Calculated properties

crystal & space group & theory & onset of direct absorption at 10 per μm [eV] & direct absorption at 589 nm [per μm] & efficiency of an ideal solar cell 0.5 μm thick by direct absorption [%] \\
\hline
La$_2$Pu$_2$O$_7$ & Fd$\bar{3}$m, cubic & r2SCAN shifted to the HSE06 gap & 3.53 & 0.00 & 3.7 \\